Computed values

| formula | space group | functional | remark | incompressibility [GPa] |
|---|---|---|---|---|
| NbCdBr4 | C2/m | rVV10 | doubtful: it relaxed to a cell whose proportions differ from the given one's by over 8% | 14 |
| ordered In0.8Al0.2Sb | I-4, #82 | PET-MAD-S 1.6 (machine-learned potential) | - | 44 |
| ZnSn2BeTe4 | C2/m, #12 | PET-MAD-S 1.6 (machine-learned potential) | - | 48 |
| GaZnTiLi | Pmmm, #47 | GGA-PBEsol | - | 86 |
| CuFeB2 | Imm2, #44 | MACE-MPA-0 (machine-learned potential) | - | 152 |
| ordered W0.5Mo0.5Pt | P4/mmm, #123 | SOGGA | - | 323 |
| SnCu2MgTe4 | I-4, #82 | GGA-PBEsol | - | 49 |
| HfMgO3 | R3c, #161 | r²SCAN | - | 179 |